crystal, space group, method, result, observed
TiO2(B), -, Buckingham (force field), bulk modulus 184 GPa, "TiO2 (rutile, P42/mnm): bulk modulus 222 GPa (K' fixed at 4, high-pressure X-ray diffraction)"
W4Se5Te3, "Pm, monoclinic", PET-OMat-S+D3(BJ) (machine-learned potential), lowest optical phonon at the zone centre (negative if imaginary) 20.56 cm⁻¹, -